HSE06 predicts that an isolated sheet of Hf1 S2 Se2 Sn1 (+3% uniaxial strain in its plane, at right angles to a shortest lattice vector, other dimensions held) (remark: doubtful) has an EA of 6.01 eV.
HSE06@PBE predicts that a sheet of WMoTe4 (+0.8% biaxial strain in its plane) has an EA of 3.30 eV.
HSE06 predicts that a sheet of ZrSSe has an EA of 5.09 eV.
r²SCAN predicts that an isolated sheet of Ge1 S1 Se1 (on the lattice of SnSSe) (remark: doubtful) has an EA of 6.27 eV.
PBEsol gives a sheet of HfS2 (+3% uniaxial strain in its plane, at right angles to a shortest lattice vector, other dimensions held) an EA of 5.16 eV.
HSEsol predicts that an isolated sheet of Sb1 Sc1 Se2 Te1 (+1% biaxial strain in its plane) (remark: doubtful) has an EA of 4.98 eV.
PBE+D3(BJ) predicts that an isolated sheet of Bi1 Sb1 Sn1 Te4 (remark: doubtful) has an EA of 4.25 eV.
revPBE+D3(BJ) gives an isolated sheet of Ga1 S1 (+1.6% uniaxial strain in its plane, at right angles to a shortest lattice vector) an EA of 3.70 eV.
PBE predicts that an isolated sheet of Bi2 Ge1 Te4 has an EA of 4.13 eV.
LDA predicts that an isolated sheet of Cd1 Mo1 O6 Se1 (+1% biaxial strain in its plane) has an EA of 5.58 eV.
HSE06@PBE gives an isolated sheet of B1 Sb1 an EA of 4.05 eV.
revTPSS predicts that an isolated sheet of Ag1 Br4 Ga1 has an EA of 4.65 eV.